Computed values

Within WC, Na3GaI4 [I4/mmm] (remark: doubtful: it includes the strain energy of another functional's geometry) is found to have a formation energy per atom of -1.29 eV atom⁻¹. C substituting for N in Ga5NPAs3 [Imm2] (1 in 5) was studied in HSE06 hybrid DFT (remark: doubtful: it includes the strain energy of another functional's geometry), where its ΔE_sub equals 2.16 eV. The (100) surface of Co2AgCu [I4/mmm] (5.3 Å film) was studied in PBEsol+DMFT, where its maximum dynamically screened moment of a d shell in the paramagnetic state equals 1.848 μB and its largest instantaneous d-shell magnetic moment equals 1.943 μB. L12 TaRh3 was studied in r2SCAN+rVV10, where its electronic density of states near the Fermi level (within about 0.4 eV) equals 0.562 states/eV per atom. Within DFT-LDA, Cd2ZnS2Se [R3] is found to have a theoretical widest band gap in the vicinity of the Fermi level of 0.739 eV and a theoretical electronic gap between occupied and empty levels of 0.739 eV. MgYPdAu [F-43m] was studied in DFT (PBEsol), where its mean atomic volume equals 19.2 Å3/atom. A two-dimensional crystal of platinum(IV) sulfide (PtS2) [P63mc] (4-layer slab) was studied in sX-LDA, where its theoretical minimum direct band gap equals 1.491 eV. Within vdW-DF3-opt2, a (10-10) surface slab of Ta2Co3Sn (roughly 13 angstroms thick, using the ordered phase's crystallographic axes) is found to have an electronic density of states near the Fermi level (within about 0.2 eV) of 1.282 states/eV per atom. Within HSE06+D3(BJ), bromine on the sulfur site (site 1 of 2) in SnPtS2Te2 [P3m1] (1/8 substitution) is found to have an electronic density of states near the Fermi level (within about 0.4 eV) of 0.283 states/eV per atom. The (10-10) surface plane of ScMoO2 [R-3m] (film thickness 8.7 Å) was studied in HSE06 hybrid DFT (remark: doubtful: it includes the strain energy of another functional's geometry), where its surface energy per unit area equals 0.46 J/m^2. A sheet of Sn3CuO4 [Amm2] (1 layer) was studied in r2SCAN+SOC, where its electronic density of states near the Fermi level (within about 0.2 eV) equals 0.092 states/eV per atom. Within HSE06 hybrid DFT, the (001) surface of NaO3Cl [P213] (9.9 Å film) is found to have a surface energy per unit area of 0.13 J/m^2. The (10-11) surface plane of Sn3As2S6 [P-3] (film thickness 13.2 Å) was studied in SCAN+rVV10 (remark: doubtful: it includes the strain energy of another functional's geometry), where its surface energy per unit area equals 0.13 J/m^2. Within DFT (PBEsol), a neutral vacancy on the phosphorus sublattice (site 1 of 6) in GaB2P3 [Cm] (24-atom cell, chemical potentials of the pure elements) (remark: doubtful: the cell, or its vacuum, may be too small for this result) is found to have a formation enthalpy of 4.26 eV. The (100) surface of marcasite-type NiSe2 [Pnnm] (9.7 Å film) was studied in HSE06 hybrid DFT (remark: doubtful: it includes the strain energy of another functional's geometry), where its surface energy per unit area equals 0.66 J/m^2. The (001) surface of Hf3TiIn [Cmcm] (6.5 Å film) was studied in r2SCAN meta-GGA, where its surface energy per unit area equals 1.76 J/m^2. A neutral indium-on-ruthenium antisite defect in RuIn2 [P4/mmm] (24-atom simulation cell) was studied in AM05, where its electronic density of states near the Fermi level (within about 0.4 eV) equals 0.442 states/eV per atom. A (10-10) surface slab of FePt2 (~13 Å thick) was studied in HISS, where its theoretical energy band gap equals 0.00 eV. Sulfur on the tellurium site (site 2 of 2) in InGa2TeSe2 [P3m1] (1/8 substitution) was studied in r2SCAN+D3(BJ), where its ΔE_sub equals -0.75 eV. Within r2SCAN meta-GGA, MgSc2Pd4Sn [R-3m] is found to have a cell length a of 4.583 Å, a unit-cell edge length c of 22.62 Å, a density of 7.975 g/cm3, an average nearest-neighbor distance ⟨dNN⟩ of 2.782 Å and a closest atom–atom distance of 2.769 Å. Within PET-MAD-S 1.6 (machine-learned potential), Nb2V2N5 [Cm] is found to have a K0 of 224 GPa. A sheet of SnPtS2Se2 [Cm] (2 layers) was studied in r2SCAN+D3(BJ), where its theoretical energy band gap equals 0.73 eV. A neutral niobium-on-ruthenium antisite defect in Nb3MoRu2 [P4/mmm] (24-atom cell, chemical potentials of the pure elements) was studied in DFT-LDA (remark: doubtful: it includes the strain energy of another functional's geometry), where its formation enthalpy equals -0.51 eV. Within r2SCAN+D3(BJ), Ti5Rh4Pd [P4/mmm] is found to have a formation energy per atom of -0.75 eV atom⁻¹.